GGA-PBEsol predicts that the band of the antisymmetric stretch of H bonded to two Si (one mode per cell) at the reacting site after the step Si2H6(g) → Si2H5* + H* (at the two atoms of one dimer (bare Si and bare Si)) on clean, 2×1-reconstructed (001) face of silicon (cell area 2.4 nm²) (remark: not checked against measurements; the product may have lower forms; rough, from few k-points) has an IR intensity per cell summed over both in-plane directions of 830 km/mol.